First-principles data

## cubic HfPtNiZn (F4̄3m), (111) in-plane biaxial strain of +1%
WC results
N(E) within ~0.2 eV of E_F: 0.569 states/eV per atom
average electron speed at the Fermi level: 5.131 10⁵ m/s